Simulation summary

N12 run on Pt3Mg2Si [R-3m] (remark: doubtful: the average over energy may be far from the value at the Fermi level itself, and can even change the other way) finished: density of states within about 0.4 eV of the Fermi level = 0.264 states/eV per atom
MACE-MPA-0 (machine-learned potential) run on Sn3ZnPb4Se4Te4 [C2/m] (remark: doubtful: the cell and its end members may not have kept one structure) finished: energy of mixing from PbSnSeTe and PbZnSeTe in the P2/m structure = 19.17 meV/atom
HISS run on Ga4InAs2Sb3 [I-4m2] finished: electron effective mass = 0.05 electron masses
PBEsol+DMFT run on Mo2WO6(001) surface [P42/mnm], 8.1-Å-thick slab finished: largest lasting moment of a d shell in the paramagnet = 0.396 μB, largest instantaneous moment of a d shell = 1.702 μB, mass enhancement of the quasiparticles = 1.522
sX-LDA run on NaLiTe [P4/nmm] finished: calculated smallest direct gap = 2.594 eV, hole mass (harmonic mean over directions) = 0.493 m_e
HSE run on AlGa4Rh [I4/mcm], tin incorporated on the aluminum sublattice, 1/4 substitution finished: density of states within about 0.4 eV of the Fermi level = 0.319 states/eV per atom
r²SCAN run on BaHAt [P4/nmm] finished: calculated band gap = 3.10 eV
HISS run on NbTi5C3N3 [P3m1], fluorine incorporated on the nitrogen sublattice (site 3 of 3), 1/12 substitution finished: density of states within about 0.4 eV of the Fermi level = 0.251 states/eV per atom